First-principles data

compound	space group	functional	result
Mg1 Ni2 Ta1	Fm-3m	r2SCAN+rVV10	theoretical band gap 0.00 eV
Ge1 Si1 Sn2	P-4m2	LDA	elastic constant C44 43.11 GPa; Poisson's ratio (Hill average) 0.257; Vickers hardness (empirical estimate) 5.167 GPa; longitudinal speed of sound in a polycrystal 4.520 km/s; transverse speed of sound in a polycrystal 2.587 km/s; elastic Debye temperature 283.6 K
Bi2 Ca1 N6 Zn3	P1	r2SCAN+D3(BJ)-ATM	theoretical band gap 0.00 eV
Ga2 Mg1 Se4	P-42m	r2SCAN	volume 25.4 Å³/atom